- Au$_{3}$Ni in P6$_{3}$/mmc: vdW-DF3-opt1 density of electronic states g(E) within roughly 0.2 eV on either side of the Fermi level 0.591 states/eV per atom
- Zr$_{2}$Cd$_{3}$ in P4/nmm, lattice fixed to that of Zr$_{2}$Au$_{3}$: HSE12s density of electronic states g(E) within roughly 0.2 eV on either side of the Fermi level 0.886 states/eV per atom
- Hf$_{3}$ZrCN$_{3}$ in Pmmm: LDA density of electronic states g(E) within roughly 0.2 eV on either side of the Fermi level 0.293 states/eV per atom
- LiPd$_{2}$Sn in Fm$\bar{3}$m: LDA density of electronic states g(E) within roughly 0.2 eV on either side of the Fermi level 0.387 states/eV per atom, average band velocity magnitude at E$_{F}$ 8.823 10⁵ m/s